PBE predicts that the point defect Pb_Ga in gallium aluminum oxide (GaAlO3) (space group R-3) (1-in-8 replacement) has an a of 4.996 Å, a cell length c of 13.56 Å, an average bond length at the dopant site (6 nearest neighbors) of 2.294 Å and a relative variation of the volume per atom of 3.750 %.

PBE+D3(BJ) predicts that ordered W0.5Mo0.5O2 (space group Cm) has a mean spacing of neighbouring layers of 4.980 Å.